Computed values

With rev-vdW-DF2, we obtain for SiHCl<sub>3</sub> adsorbed on the Si-terminated NiSi<sub>2</sub>(111) surface pre-covered by 8.7 Cl nm⁻² (surface cell area 1.15 nm²) (remark: the surface itself rearranges) a length of the longest Cl-Si bond within the adsorbed species of 2.05 angstrom and a Si–H bond distance in the adsorbate of 1.48 angstrom.
With harmonic transition-state theory on r²SCAN+rVV10//rev-vdW-DF2, we obtain for the reaction Ir(C2H4)2(Cp)* → Ir(C2H4)(Cp)* + C2H4* on Ir(211) precovered with 7.7 NH per nm² (surface cell area 1.82 nm²) (remark: the same calculation in rev-vdW-DF2 missed its lab check on clean surfaces' barriers; the barrier may be too high, as the path starts above the reactants' lowest state; DFT didn't follow the whole path; may be too fast, as any rise to the separated fragments isn't counted) a log10(reaction probability per collision from the gas) at 300 °C, site blocking by the layer ignored of 0.0.
Calculations on an N atom (in C9H24N3Zr; bonded to 2 C and Zr; one of 3 alike) of the adsorbed product of the step N-H* + Zr(NEtMe)4 → N-Zr(NEtMe)3* + HNEtMe on β-Si<sub>3</sub>N<sub>4</sub>(0001) (6.0 NH<sub>2</sub>/nm², 6.0 NH/nm²) (coverage 0.67 × 10¹⁴ cm⁻²) with r²SCAN on r²SCAN+rVV10 geometries (remark: the product may have lower forms) yield a ground-state Bader charge of N of -1.30 e, a final-state partial charge on N from Bader analysis, including the charge of the core hole of -1.21 e, a number of electrons gained by the adsorbate on core-hole formation from Bader analysis, which overestimates the charge transfer of 0.16 and a highest minus lowest initial-state N 1s core-level shift (CLS) among like atoms of 0.28 eV.
Calculations on the aqueous species Cu(C<sub>4</sub>H<sub>4</sub>O<sub>4</sub>)(H<sub>2</sub>O)⁻ (distorted T-shaped, singlet, ligand bound by 2 carboxyl O; ligand, in any protonation state: succinate) with ωB97M-V/SMD//B3LYP-D4 with no outer waters yield a highest occupied orbital eigenvalue ε<sub>H</sub> of -8.164 eV, an E<sub>LUMO</sub> (possibly a diffuse state) of 0.679 eV, a gas-to-solution transfer energy (continuum solvent model) of -339.0 kJ/mol and a dipole moment μ about the centre of mass of 13.88 D.
Calculations on an O atom (bonded to 3 In; to 4 In without the defect; 2.88 Å from the defect) at an O vacancy holding two H (charge 0; as two H on metals; the missing O was bonded to 2 In and 1 Zn; nearest metals Zn at 2.0 Å, In at 2.2 Å, In at 2.5 Å, Zn at 2.7 Å and In at 3.5 Å) in amorphous indium-zinc oxide (5:1 In:Zn) with r2SCAN (remark: such values missed their lab check; a learned potential made the glass; includes a lasting rearrangement of the glass) yield a NQCC C_Q for ¹⁷O of 3.03 MHz and an asymmetry parameter of the nuclear quadrupole interaction of 0.46.
Calculations on the gas-phase protolysis GeH4 + (CH3)2NNH2 → GeH3NHN(CH3)2 + H2 with PBE0-D3(BJ)//ωB97X-D3(BJ) yield a molar reaction enthalpy Δ<sub>r</sub>H at T = 298 K of 13.1 kJ/mol.
With HSE06, we obtain for F_S in free-standing puckered monolayer SnS (remark: such sites, shapes and spins missed their lab check) a total spin moment, charge state +1 of 0.0 μB, a d(F–Sn) to the nearest neighbour at q = +1 of 2.15 angstrom, a Bader (QTAIM) charge of the F atom, q = +1 of -0.83 e, a total spin moment, charge state 0 of 1 μB, a d(F–Sn) to the nearest neighbour at q = 0 of 2.13 angstrom and a Bader (QTAIM) charge of the F atom, q = 0 of -0.84 e.
With r²SCAN+rVV10, we obtain for the etch step (*F)(*NH)AlF2 → the surface without it + AlF3(g) (AlF3 leaving; once the site has reacted with 3 HF) on clean AlN(10-10) (0.93 nm² surface cell) an E<sub>HOMO</sub> of the reacted slab (E<sub>vac</sub> = 0, any gas product removed) of -5.66 eV, an E<sub>LUMO</sub> − E<sub>vac</sub> of the slab (after the step, any gaseous product desorbed) of -2.60 eV and a change in supercell dipole along the outward surface normal, from the pre-reaction surface to the post-reaction surface free of gaseous products of 0.52 e Å.
Calculations on interstitial F at the coincidence interface of B20 CoSi(001) with two sheets of graphene (one solute atom per 0.77 nm², matched at 4:15 surface cells, rotated by 15°, graphene strained by 0.8% and -3%) with r²SCAN+rVV10 (remark: the same calculation in r2SCAN missed its lab check; an idealized interface, with no sites tried inside the graphene; r2SCAN probably overstates its magnetism; may not be fully relaxed; the host has moments that may be an artifact; the interface was relaxed in a higher electronic state) yield a per-solute change in Griffith work of fracture with the solute retained on the graphene surface (Rice-Wang theory, negative if embrittling) of 2.57 eV and a ΔW<sub>sep</sub>/A with the solute on the graphene cleavage surface of 0.54 J/m².
Calculations on the reaction O-H* + SiMe4 → O-SiMe3* + CH4 (first ligand exchange) on hydroxylated α-Al<sub>2</sub>O<sub>3</sub> (0001) with a bridging OH density of 15.3 nm⁻² (1.37 nm² supercell) with r²SCAN+rVV10 (remark: not checked against measurements) yield a reactant E<sub>ad</sub> (negative for exothermic adsorption) of -0.44 eV, a ΔE<sub>rxn</sub> (separated reactants → separated products) of 0.43 eV, an energy of reaction ΔE<sub>r</sub> at the most favourable site studied (reactants and products both separated) of -1.20 eV, an energy change on going from infinitely separated reactants to surface-bound products, before any desorb of 0.20 eV and a desorption energy of the gas-phase product of 0.24 eV.
With DD-r²SCAN + one-dimensional multiphonon theory with HSE06 coupling, we obtain for Al on Ga's site next to a vacancy of O in beta-Ga2O3 (C2/m) (on the Ga site with 6 O neighbours at a mean 2.00 Å and the O site with 4 Ga neighbours at a mean 2.01 Å, net spin 0 μB at charge +2 and 1 μB at charge +1, in a metastable form at charge +1) (remark: one charge is never the lowest (negative U); it has rearranged away from the named sites; the pair isn't bound at some charges; from an extrapolated curve; near or past the s-wave limit, so it only shows fast capture; such values missed their lab check badly, and real capture can be far faster) a σ<sub>n</sub> (direct multiphonon, 300 K, q = +2) of 1.3e-11 cm².
Calculations on a manganese atom occupying a gallium lattice site in GaN (q = +2, spin state 2S = 2) with r2SCAN yield a distance of the manganese atom from its nominal lattice position of 0.01 angstrom.
Calculations on a bilayer of boron phosphide on MoSSe (Se-Mo-S from the bottom) midway between AbA Bc and AbA Ca stacking (sites lettered from the bottom, anions in capitals, strained to a common lattice) with rev-vdW-DF2 (remark: not checked against measurements; sensitive to the choice of valence shells) yield a ΔE relative to AbA Bc stacking of 26.17 meV per unit cell and a spacing of the atomic planes bounding the van der Waals gap of 3.421 angstrom.
Calculations on a free-standing (101) slab of polar orthorhombic (Pca21) ZrO<sub>2</sub> with 8 cation layers (polar axis [001], substitutions of 2 F for one O, 1 per side per 37 Å², surfaces named by the polarization before relaxation) with PBEsol on r²SCAN+rVV10 geometries (remark: not checked against measurements; the film left that phase as it relaxed, and what it became depends on the search; the bare film is only metastable) yield a total-energy change per oxygen atom of the bare film replaced by 2 F, with uptake of HF and release of H<sub>2</sub>O (exothermic if negative) of -3.425 eV.
Calculations on interstitial W in rhombohedral BaTiO3 (R3m) with r2SCAN (remark: the guest may have taken a host atom's site; this charge state isn't settled) yield a Bader charge of the W atom in charge state +6 of 3.11 e, a Bader charge of the W atom in charge state +5 of 3.11 e, a Bader charge of the W atom in charge state +3 of 2.65 e and a Bader charge of the W atom in charge state +2 of 2.49 e.
Calculations on an O atom (neighbours Zn at 1.91 Å (which has 4 O), Zn at 1.99 Å (4 O), Zn at 2.02 Å (4 O), Zn at 2.49 Å (5 O)) in amorphous gallium-zinc oxide (1:5 Ga:Zn) (melt-quench model no. 7, without defects) with r²SCAN ΔSCF (remark: not checked against measurements; a learned potential made the glass) yield an O 1s BE shift vs. mean O BE of the defect-free film of -0.34 eV.
With r²SCAN+rVV10, we obtain for the band of the torsion of CH3 bonded to C (mixed with the Hf-N stretch of N bonded to two C and Hf; one mode per cell) at the reacting site after the step (O)2Hf(NEtMe)2* + H2O → (O)2Hf(NEtMe)(OH)* + HNEtMe (earlier: Hf(NEtMe)4 binds at O-H and loses NEtMe as HNEtMe, then the grafted group loses NEtMe as HNEtMe to another O-H) on amorphous SiO<sub>2</sub> with 4.1 OH/nm² (cell area 1.5 nm²) (remark: such values missed their lab check in r2SCAN+rVV10; one small patch, and a learned potential made the glass; the product may have lower forms) a harmonic frequency of 302 cm-1.
With LAK on r²SCAN geometries, we obtain for InGaZnO<sub>4</sub> (space group R3m) doped with 1.4×10²¹ cm⁻³ As on 11.1% of the Ga sites (non-SOC calculation, crystal with distinct Ga and Zn layers, ordered array of charge-neutral dopants, local symmetry C<sub>s</sub>, undoped lattice constants from r2SCAN) (remark: not checked against measurements; another form is close in energy, and other methods may prefer it; the conduction band edge is ill-defined) a conduction band edge shift ΔE<sub>c</sub> on doping (lowest split level) of -1.068 eV, a spectral weight of the lowest sublevel of the split CBM of 44 %, a conduction band edge shift ΔE<sub>c</sub> on doping (second-lowest split level) of 0.628 eV and an unfolding weight of the second CBM sublevel in order of increasing energy of 55 %.
With HSE06, we obtain for a complex of a phosphorus atom occupying a carbon lattice site and an interstitial oxygen atom in 4H-SiC (P6<sub>3</sub>mc) (4H polytype, charge 0, spin 1/2, on the quasi-cubic site of C, about C1 symmetry, nucleus: C with 4 Si at 1.84 to 1.89 Å, 1.87 Å from the atom with the most spin) (remark: this charge is never the stable one; probably depends on the cell's size; sensitive to the k-mesh; rough, as it's sensitive to the k-mesh) a smallest-magnitude principal value of the ¹³C hyperfine tensor of 53.9 MHz, a ¹³C hyperfine principal value A<sub>2</sub> (intermediate in magnitude) of 55.1 MHz, a principal ¹³C hyperfine coupling constant of largest magnitude of 56.7 MHz and a core-polarization contribution to the ¹³C isotropic hyperfine coupling constant of 1.47 MHz.
Calculations on an O atom (neighbours Ga at 1.88 Å (which has 3 O), In at 2.07 Å (5 O), In at 2.10 Å (6 O); 2.94 Å from the defect) at an O vacancy (charge 0; the missing O was bonded to 2 In, 1 Ga and 1 Zn; nearest metals Ga at 1.4 Å, In at 2.0 Å, In at 2.2 Å, Zn at 2.6 Å and Ga at 3.2 Å) in a-In–Ga–Zn–O with cation ratio In:Ga:Zn = 3:1:1 (broadening = 1 eV, energy calibrated to expt. ZnO peak) with LAK with a full core hole on r²SCAN geometries (remark: such values missed their lab check; a learned potential made the glass; it may ionize in a larger cell) yield a rising-edge energy at 0.25 Mb in the O K-edge absorption spectrum of 531.38 eV, a spectral centroid E<sub>c</sub> of the oxygen K-edge absorption in the range 528 to 548 eV of 538.68 eV, an E<sub>peak</sub> (O K-edge XAS, peak 1 of 2) of 532.9 eV and an E<sub>peak</sub> (O K-edge XAS, 2nd of 2 peaks) of 538.3 eV.
Calculations on an F atom (in C5H2F6O2; bonded to C; one of 6 alike) of reacted hexafluoroacetylacetone (enol) (turned into C5H3F6O3 (with OH from the slab, on Ge)) on Ge(100)-(2×1), with one OH and one H on each dimer, and every OH on the same side of the row (coverage 0.78 per nm²) with r²SCAN ΔSCF on r²SCAN+rVV10 geometries (remark: not checked against measurements; other products may be lower) yield a F 1s chemical shift relative to F bonded to C in gas-phase Hhfac, mean over 6 alike atoms of -2.03 eV, an initial-state part of the F 1s shift (relative to F bonded to C in gaseous Hhfac, a mean over 6 such atoms) of -0.69 eV and a final-state (screening) part of the F 1s shift (relative to F bonded to C in gaseous Hhfac, a mean over 6 such atoms) of -1.34 eV.
Calculations on CoAl (Pm-3m) (in shear on (110) along [1-11], other stresses relaxed) with PBEsol (remark: not checked against measurements) yield an engineering shear strain γ<sub>m</sub> corresponding to the stress maximum of 31.5 %.
Calculations on gaseous PdO(OH) (name: hydroxooxopalladium) with binary-encounter-Bethe (BEB) theory on G0W0 levels//ωB97X-D3(BJ) (remark: not checked against measurements) yield a maximum total electron ionization cross section σ<sub>max</sub> of 9.39 Å² and an electron energy E<sub>max</sub> at peak ionization cross section of 90 eV.
With PBEsol ΔSCF on r²SCAN+rVV10 geometries, we obtain for a surface Hf atom (bonded to 6 O, and to C of the adsorbate; 0.8 Å below the adsorbate-free surface's top heavy atom) beside intact adsorbed AlMe3 on bare monoclinic-phase HfO<sub>2</sub> (-111) substrate (coverage 0.76 × 10¹⁴ cm⁻²) (remark: its lab check passed, but had no case like this; less sure for a transition metal in a compound) a Hf 4f7/2 core-level shift with respect to the substrate line of 0.01 eV.
Calculations on an O-vacancy defect near the SiO<sub>2</sub>/Si<sub>0.5</sub>Ge<sub>0.5</sub>(001) interface, Si<sub>0.5</sub>Ge<sub>0.5</sub> strain-free (0.1 Å into the Si0.5Ge0.5 from interface 1, total charge 0, reaction: Si-Si + H2 → Si-H + H-Si) with HSE06 (remark: one path at one site in one model; not checked against measurements) yield an E<sub>TS</sub> − E<sub>FS</sub> of 1.79 eV.
With LAK on r²SCAN geometries, we obtain for an In atom (bonded to 6 O; 3.57 Å from the defect) at an O vacancy holding two H (charge +2; as one H on metal and a hydroxyl; the missing O was bonded to 2 In and 2 Zn; nearest metals Zn at 1.9 Å, In at 2.4 Å, Zn at 2.7 Å, In at 2.7 Å and Zn at 3.1 Å) in amorphous indium-zinc oxide (1:2 In:Zn) (remark: such values missed their lab check, which had only other elements; a learned potential made the glass; the sign means little, as η is near 1) a C_Q(¹¹⁵In) of 161 MHz.
With TASK on r²SCAN geometries, we obtain for the 4H polytype of SiC (P6₃mc) with cadmium substituted for 2.78% of its carbon atoms (1.3×10²¹ dopants per cm³) (neutral dopant in a periodic supercell, hexagonal site with 4 Si neighbors, undoped r2SCAN lattice parameters, 3m site symmetry, without SOC) (remark: not checked against measurements; another form is close in energy, and other methods may prefer it) a hole–dopant scattering potential (rms matrix element × cell volume) for states 0.79 Å⁻¹ apart and 0.27 eV from the band edge of 73 eV Å³.
Calculations on an O vacancy near the interface of amorphous Al2O3 on β-Ga2O3(-201) (0.7 Å into the amorphous Al2O3 from interface 2, total charge +2, reaction: H in the O vacancy + H on a nearby anion → the vacancy + H2) with r2SCAN (remark: one path at one site in one model; the reactants have a lower arrangement; only H's modes are counted, with one too many at the saddle; not checked against measurements) yield a ZPE correction to E<sub>a</sub>,fwd with ordinary hydrogen (protium) of -0.113 eV, a ZPE correction to the forward barrier (D) of -0.080 eV, a change in reverse barrier height due to zero-point energy, H case of -0.056 eV, a zero-point shift of the backward barrier, ²H of -0.040 eV, a zero-point energy contribution to ΔE of reaction, with hydrogen of -0.056 eV and a ΔZPE of reaction for D of -0.040 eV.
Calculations on an ordered monolayer of the amine C10H6F17N (R-NH2 → RNH2*, R = 1H,1H,2H,2H-perfluorodecyl) on bare Al(111) (3.63 molecules per nm², 1 per cell) with rev-vdW-DF2 (remark: this kind of calculation missed its lab check; such changes were mostly too negative; a thicker slab binds a little more weakly) yield a work function difference (coated minus uncoated) of -1.26 eV.
With optB86b-vdW on r²SCAN geometries, we obtain for a rhenium atom occupying a molybdenum lattice site in MoP (P-6m2) (remark: not checked against measurements) a defect formation energy of dissolved Re, chemical potentials fixed by bulk Re and bulk Mo of 0.88 eV.
Calculations on one Ne atom on free-standing monolayer 1H-MoS2 with a hole of one ring (three Mo and three S columns) (at the equilibrium physisorption geometry) with r²SCAN+rVV10 yield a maximum magnitude of an atomic moment opposed to the main moment, PAW-sphere integrated of 0.31 μB and a maximum local moment magnitude, PAW-sphere integrated of 0.39 μB.
With r²SCAN+rVV10, we obtain for Ba-substituted m-phase Hf<sub>0.5</sub>Zr<sub>0.5</sub>O<sub>2</sub> (P21/c) with a Ba cation fraction of 6.25% and a compensating O-vacancy fraction of 3.12% (coherent with the (001) plane of the polar phase at 0% biaxial strain, in its own most stable orientation, one SQS supercell (Hf<sub>15</sub>Zr<sub>15</sub>Ba<sub>2</sub>O<sub>62</sub>)) an effective number of nearest neighbors of O of 3.3 and a mean bond length at O sites of 2.131 angstrom.